First-principles data

compound & method & remark & total electron-impact ionization cross section Q$_{ion}$(70 eV) [Å²] & total electron-impact ionization cross section Q$_{ion}$(100 eV) [Å²] & total electron-impact ionization cross section Q$_{ion}$(200 eV) [Å²] & total electron-impact ionization cross section Q$_{ion}$(500 eV) [Å²] & total electron-impact ionization cross section Q$_{ion}$(1000 eV) [Å²] \\
\hline
gaseous toluene & binary-encounter-Bethe (BEB) theory on G0W0 levels//ωB97X-D3(BJ) & not checked against measurements & 17.3 & 16.7 & 13.1 & 7.61 & 4.60 \\